First-principles data

Within N12, HfZrAsN (R3m) is found to have a density of states within about 0.4 eV of the Fermi level of 0.128 states/eV per atom.